Calculated properties

ScAgHf$_2$O$_6$ in I-42m / DFT-PBEsol (remark: doubtful) / directionally averaged hole effective mass (harmonic mean) 1.536 m_0